InGaZnO4 (amorphous, low density, 5.53 g/cm³), Ga atom (bonded to 4 O; 3.58 Å from the defect) at an O vacancy (charge +2; the missing O was bonded to 1 In, 1 Ga and 1 Zn; nearest metals Ga at 2.0 Å, Zn at 2.1 Å, In at 2.3 Å, Ga at 2.6 Å and Ga at 3.3 Å) by HSE06 on r2SCAN geometries (remark: such values missed their lab check; a learned potential made the glass; includes a lasting rearrangement of the glass) => C_Q (e²qQ/h) of ⁷¹Ga 22.8 MHz